Simulation summary

Task: estimate the GGA-PBEsol result for ordered K$_{0.5}$Li$_{1.5}$TlI$_{1.5}$Br$_{1.5}$ (space group Cm).
Answer: density 5.050 g/cm³, mean distance to the nearest neighbour 2.972 Å, lattice constant a 7.408 Å, lattice constant b 12.83 Å, lattice constant c 7.928 Å and β of the conventional cell 108.1 °

Task: estimate the r²SCAN result for BC$_{3}$La$_{2}$ (space group Amm2) (remark: doubtful: the cell and its end members may not have kept one structure).
Answer: energy of mixing from LaC2 and LaB2 in the I4/mmm structure -50.77 meV/atom

Task: estimate the rSCAN result for the (110) surface of zinc-blende GaP (space group F-43m) (9.6 Å film).
Answer: ionization energy 5.66 eV
As measured, it has an ionisation energy of 5.98 eV (single crystal, (110) face, 1x1 surface).

Q: What does GGA-PBE give for the point defect $\mathrm{Mn_{Ir}}$ (next to 4 Co and 8 Ir) in CoIr (space group P4/nmm) (x_Mn = 25%)?
A: The lattice constant a is 2.706 Å and the lattice constant c is 13.71 Å.

Q: What does GFN1-xTB (tight binding) give for cubic indium nitride?
A: The longitudinal speed of sound in a polycrystal is 4.391 km/s, the transverse speed of sound in a polycrystal is 2.235 km/s and the elastic Debye temperature is 287.6 K.
In experiments on InN (P63mc), the Debye temperature is 660 K (298 K).

Task: estimate the GGA-PBEsol result for the neutral point defect $\mathrm{v_{Ge}}$ in manganese metagermanate ilmenite (supercell of 40 atoms).
Answer: mean outward shift of the defect site's first shell of neighbours 0.227 Å and largest shift of a host atom 0.426 Å

Q: What does GGA-PBEsol give for ordered Hf$_{0.25}$Zr$_{0.5}$Ti$_{0.25}$N (space group P4/mmm)?
A: The density of states within about 0.4 eV of the Fermi level is 0.407 states/eV per atom.

Q: What does PET-OMAD-S (machine-learned potential) give for ordered Sc$_{0.6}$In$_{0.4}$N (space group C2/m) (remark: without LO-TO splitting)?
A: The highest zone-center phonon is 580 cm⁻¹.

Q: What does GGA-PBE give for the neutral point defect $\mathrm{N_{i}}$ in PtZn$_{2}$ (space group Fm$\bar{3}$m) (24-atom cell, chemical potentials of the pure elements)?
A: The formation energy is 2.35 eV.

Q: What does MACE-MPA-0 (machine-learned potential) give for ordered Ga$_{2}$Te$_{1.5}$S$_{0.5}$Se (space group P1)?
A: The formation energy is -0.47 eV per atom.

Q: What does MACE-MPA-0+D3(BJ) (machine-learned potential) give for PtS$_{2}$ (platinum disulfide) (space group P$\bar{3}$m1) (remark: doubtful: it relaxed to a cell whose proportions differ from the given one's by over 8%)?
A: The formation energy is -0.45 eV per atom.
When it is measured, the formation enthalpy is -110.9 kJ/mol (hexagonal, 298 K).

Task: estimate the MACE-MPA-0+D3(BJ) (machine-learned potential) result for KLiNb2O6 (space group R3).
Answer: formation energy -2.61 eV per atom

Task: estimate the r²SCAN result for the neutral point defect $\mathrm{v_{Nb}}$ in ordered Ba$_{0.5}$Sr$_{0.5}$NbO$_{3}$ (space group P4/mmm) (supercell of 30 atoms).
Answer: density of states within about 0.4 eV of the Fermi level 0.103 states/eV per atom

Task: estimate the SevenNet-0 (machine-learned potential) result for a neutral O vacancy (site 6 of 6) in TaNbO5 (space group P2/m) (28-atom cell, from the pure elements).
Answer: formation energy 4.54 eV

Task: estimate the GGA-PBE result for a (11$\bar{2}$0) slab of ordered Cs$_{0.5}$K$_{0.5}$Br (space group R$\bar{3}$m) (5.0 Å slab).
Answer: calculated band gap 4.08 eV

Q: What does GGA-PBEsol give for the point defect $\mathrm{C_{N}}$ (5-fold site) in Mg$_{3}$N$_{3}$V (space group Cmcm) (substituted fraction x = 1/12)?
A: The calculated widest gap near the Fermi level is 0.469 eV and the calculated gap between filled and empty levels is 0.000 eV.